Computed values

Compound	Case	Theory	Remark	Initial-state Bader charge of Ru (no core hole) [e]	Bader charge on Ru in the core-hole state, including the charge of the hole [e]
bare Ru(0001)	surface Ru atom (bonded to 9 Ru, and to Zn of the adsorbate; 0.1 Å above the adsorbate-free surface's top heavy atom; one of 2 alike) beside intact adsorbed ZnMe2, coverage 0.99 per nm²	r²SCAN on r²SCAN+rVV10 geometries	at best metastable, as a reacted form is lower	-0.02	-0.29